When Si_Ni at the Σ3 (111)[1-10] STGB in CsCl-type NiAl (energetically preferred site, 0.57 nm² of boundary area per solute atom) is calculated with DFT (r2SCAN), the shortest Si-Ni distance from the solute is 2.19 Å, the shortest Si-Al distance from the solute is 2.52 Å, the Bader charge of the Si solute is -1.30 e and the Voronoi volume of the Si solute is 12.7 Å³.